Cd4SSeTe2 (Pm, #6), biaxially strained by +1.5% in the (001) plane by PET-OMat-S (machine-learned potential) => frequency of the lowest Γ-point optical mode (negative values denote imaginary frequencies) 26.86 cm-1
PbTiO2Te (P4/mmm, #123) by PBE => frequency of the lowest Γ-point optical mode (negative values denote imaginary frequencies) -442.4 cm-1